Mg₃TiO₅ (space group R3̄m) | r²SCAN | net magnetic moment 0.0 μB per atom
ordered NiGa₀.₅Al₁.₅O₄ (space group P4₁22) | r²SCAN | net magnetic moment 0.0 μB per atom